Simulation summary

When the gas-phase reaction Ti(NMe2)4 + NH3 → Ti(NH2)(NMe2)3 + HNMe2 is calculated with ωB97M-V//PBE0-D3(BJ) (remark: not checked against measurements), the reaction enthalpy change, ΔH_rxn (298 K) is 10.5 kJ mol⁻¹, the ΔG_r at 298 K and 1 bar is 0.0 kJ mol⁻¹, the ΔG_r at 500 K and 1 bar is -10 kJ mol⁻¹ and the ΔG_r at 700 K and 1 bar is -19 kJ mol⁻¹.